First-principles data

With HSE06 hybrid DFT, we obtain for the Si_Hf defect near the orthorhombic Hf$_{0.5}$Zr$_{0.5}$O$_{2}$(100)/amorphous SiO$_{2}$ interface (6.3 Å into the orthorhombic Hf0.5Zr0.5O2 from interface 1, at a site bonded to 7 O) (remark: one site in one model; a metastable level; this method missed its lab check; includes rebonding) a vertical level above valence band of orthorhombic Hf0.5Zr0.5O2 (charge -1 to 0) of 2.64 eV, a relaxation energy after the vertical transition (charge -1 to 0) of 2.48 eV and a mass-weighted displacement ΔQ between the charge states (0/-1) of 7.3 amu^½ Å.